Computed values

crystal; case; theory; remark; highest filled level relative to the polar Pca21 film's (aligned at the anions) [eV]; lowest empty level relative to the polar Pca21 film's (aligned at the anions) [eV]
P21/c Hf0.5Zr0.5O2 with 6.25% of the cations replaced by Sr, charge-balanced by O vacancies at 3.12% site concentration; clamped to the polar phase's (111) plane at +2% biaxial strain, in its own lowest orientation, one quasi-random Hf15Zr15Sr2O62 cell; HSE06 on r²SCAN+rVV10 geometries; not checked against measurements; -0.16; 0.01
polar orthorhombic Hf0.5Zr0.5O2 (space group Pca2₁); clamped to the polar phase's (011) plane at -1% biaxial strain, in its own lowest orientation, one quasi-random Hf16Zr16O64 cell; HSE06 on r²SCAN+rVV10 geometries; not checked against measurements; 0.00; 0.00